Calculated properties

non-crystalline SiO2 with 4.1 surface OH groups per square nanometer, tetrakis(dimethylamido)titanium adsorbed on a full inhibitor layer of bis(dimethylamino)dimethylsilane (bound by SiMe2(NMe2)2 + H* → SiC4H12N* + C2H7N; 2.1 per nm²), less one molecule per cell,, 10 Pa gas pressure, 1.45 nm² cell | transition-state theory on r²SCAN+rVV10 (remark: not checked against measurements; one patch of a glass that a learned potential made; the reference layer relaxed to a lower form; the slab has a lower form; with estimated vibrations) | log10 of the equilibrium fractional coverage by the intact molecule, ignoring reactions (250 °C) -8.4